DFT results

- YHg [Pm-3m]: GGA-PBEsol average DOS within approximately ±0.2 eV of the Fermi level 1.173 states/eV per atom, mean Fermi velocity ⟨vF⟩ 3.191 10⁵ m/s
- Cr2OSe [R-3m]: GGA-PBEsol average DOS within approximately ±0.2 eV of the Fermi level 0.645 states/eV per atom, mean Fermi velocity ⟨vF⟩ 3.008 10⁵ m/s, spin polarization ratio near the Fermi energy 59.13 %, largest atomic spin magnetic moment 3.121 μB
- YCuAs2 [P4/nmm]: GGA-PBE average DOS within approximately ±0.2 eV of the Fermi level 0.227 states/eV per atom
- PtAl [P3m1]: GGA-PBE average DOS within approximately ±0.2 eV of the Fermi level 0.386 states/eV per atom